DFT results

Task: estimate the LDA result for the (0001) facet of hcp Rh (film 8.8 angstroms in thickness) (remark: doubtful: it includes the strain energy of another functional's geometry).
Answer: surface energy 2.64 J/m²

Q: What does PBE give for the (11-20) surface of rhombohedral CsGeBr3 [R3m] (12.0 Å film)?
A: The surface energy is 0.05 J/m².